DFT results

Task: estimate the revPBE result for MnCoB in Fmmm.
Answer: total magnetic moment per atom 0.8 μB per atom

Q: What does r2SCAN+D4 give for AlCu in P1̄ (uniaxial ε_[001] = +2%, ε_⊥ = 0)?
A: The density of states within about 0.2 eV of the Fermi energy is 0.208 states/eV per atom.

Task: estimate the DFT-PBEsol result for SnGeSi2O8 in Immm (at 3 GPa).
Answer: volume per atom 9 Å³/atom

Q: What does HSE06@PBE give for zinc-blende ZnS in F4̄3m?
A: The calculated E_gap is 3.2 eV.
In the lab, ZnS (F-43m) shows a band gap of 3.6 eV (sphalerite).

Q: What does PET-OMAD-S (machine-learned potential) give for PTaO₄ in Cmmm (uniaxial ε_[010] = +3%, ε_⊥ = 0)?
A: The lowest zone-center optical phonon frequency (negative if imaginary) is 166.0 cm⁻¹.

Q: What does DFT (r2SCAN) give for GeSi₇C₈ in P3m1?
A: The volume per atom is 11 Å³/atom.

Task: estimate the DFT (LDA) result for AlBN₂ in P6̄m2.
Answer: E_form -0.7 eV per atom

Q: What does DFT (LDA) give for MoCrS₄ in P6̄m2 (+2.4% biaxial (0001) strain at constant perpendicular cell length)?
A: The strain energy per atom is 16.42 meV/atom and the mean in-plane stress (negative in compression) is 6.484 GPa.

Q: What does revTPSS give for Pt₃NiGe₂Si₂ in Pm (remark: doubtful: it includes the strain energy of another functional's geometry)?
A: The E_form is -0.6 eV per atom.

Q: What does PBEsol+D3(BJ) give for Mg5ZnO6 in Cmmm?
A: The average electron effective mass is 0.32 m0.

Task: estimate the DFT-PBEsol result for Sc2InGaO6 in P-3m1 (+2% biaxial strain in the (0001) plane).
Answer: volume per atom 13 Å³/atom

Q: What does DFT-PBE give for a free-standing 2D crystal of InSbSe₂Te?
A: The directionally averaged hole effective mass (harmonic mean) is 0.346 m0.

Q: What does DFT-PBEsol give for HfTaSi in Pnma (in the HfMoSi lattice)?
A: The density of states within about 0.4 eV of the Fermi energy is 0.492 states/eV per atom.

Q: What does DFT-PBEsol give for Ba₃HfZr₂O₉ in Cmmm?
A: The average electron effective mass is 0.47 m0.

Q: What does DFT-PBEsol give for Hf2WTi2N5 in Imm2?
A: The density of states within about 0.2 eV of the Fermi energy is 0.474 states/eV per atom.

Task: estimate the PBEsol0 result for Li2TaNbO6 in R3.
Answer: calculated smallest valence-to-conduction band gap at the same k-point 5.740 eV

Task: estimate the PET-OMat-S (machine-learned potential) result for HfAu₂ in I4/mmm.
Answer: volume per atom 19 Å³/atom

Task: estimate the TPSS result for LiAg2Al in P4/mmm (P4/mmm order with 67% unlike pairs) (remark: doubtful: it includes the strain energy of another functional's geometry).
Answer: total-energy difference E − E(ordered Fm3̄m) 11.12 meV/atom

Q: What does DFT (r2SCAN) give for CdMgZn₂Se₂Te₂ in Cmm2?
A: The directionally averaged hole effective mass (harmonic mean) is 0.305 m0.

Q: What does PET-MAD-S 1.6 (machine-learned potential) give for CdZnW₂O₈ in P2 (+1.6% biaxial (100) strain at constant perpendicular cell length)?
A: The strain energy per atom is 5.452 meV/atom and the mean in-plane stress (negative in compression) is 4.443 GPa.

Q: What does DFT (r2SCAN) give for WMoO₅ in Amm2 (+3.6% biaxial (001) strain at constant perpendicular cell length)?
A: The density of states within about 0.2 eV of the Fermi energy is 0.382 states/eV per atom, the strain energy per atom is 57.93 meV/atom and the mean in-plane stress (negative in compression) is 18.16 GPa.

Q: What does HSE06@PBE give for Pb₂CaMoO₆ in Fm3̄m (in the Ba₂CaMoO₆ lattice)?
A: The calculated smallest valence-to-conduction band gap at the same k-point is 3.419 eV.

Q: What does PET-OMat-S (machine-learned potential) give for CuRu3Al2 in P-3m1?
A: The bulk modulus B is 203 GPa.

Task: estimate the PBE+D3(BJ) result for MoNbS₃Se in P6̄m2.
Answer: theoretical density 5.429 g cm⁻³, average nearest-neighbor distance 2.453 Å, lattice parameter a 3.251 Å, lattice parameter c 24.33 Å and average nearest-neighbor distance at the 6-coordinate Nb site 2.508 Å

Task: estimate the DFT (LDA) result for InGaSe₂ in R3m (remark: doubtful: the gap is so narrow that the bands may be crossed or inverted).
Answer: calculated E_gap 0.1 eV

Q: What does DFT-PBE give for Ge₂Si in Fm3̄m?
A: The lowest zone-center optical phonon frequency (negative if imaginary) is 127.1 cm⁻¹.

Q: What does r2SCAN+D3(BJ) give for K₂NaCl₃ in P3̄m1 ((0001) plane strained biaxially by -1.2%)?
A: The calculated smallest valence-to-conduction band gap at the same k-point is 5.940 eV.

Q: What does DFT (LDA) give for a sheet of WSeTe (remark: doubtful)?
A: The E_vac − E_VBM is 4.9 eV.

Q: What does DFT-PBEsol give for K3MoF6 in Fm-3m (at 15 GPa)?
A: The largest on-site spin moment is 2.471 Bohr magnetons.

Q: What does DFT (r2SCAN) give for NbSnSi₄Ge₆ in C222 (remark: doubtful: it includes the strain energy of another functional's geometry)?
A: The E_form is 0.2 eV per atom.

Task: estimate the DFT-PBE result for In₂ScAlO₆ in Cm (-1% uniaxial deformation along [100]).
Answer: calculated smallest valence-to-conduction band gap at the same k-point 2.287 eV

Q: What does PET-MAD-S 1.6 (machine-learned potential) give for HfTiNi₂Sn₂ in Pmn2₁?
A: The volume per atom is 18 Å³/atom.